compound	symmetry	case	method	result
Al2 Cu1 Zr1	No. 123	Ga_Al, site fraction 1/16	r2SCAN	substitution energy E_sub -0.1 eV
MgNiSi	P4/nmm	Cu substituting for Ni, 1 in 8	WC	DOS near EF (about ±0.4 eV) 0.475 states/eV per atom